r²SCAN run on Y₆Ag₅Ge (Cmmm, no. 65) finished: volume = 24 Å³/atom
r²SCAN run on CaZr5N6 (C2/m) finished: volume = 12 Å³/atom
r²SCAN run on TiRhIr (P6₃/mmc, no. 194) finished: elastic modulus c11 = 419 GPa, elastic modulus c12 = 229 GPa, elastic modulus c13 = 143 GPa, elastic modulus c33 = 479 GPa, elastic modulus c44 = 71.8 GPa
r²SCAN run on Sc3Zr3MnTe2 (P-62m) finished: first-neighbor distance r(Sc–Mn) = 2.67 angstrom, first-neighbor distance r(Sc–Te) = 2.98 angstrom, first-neighbor distance r(Zr–Te) = 3.02 angstrom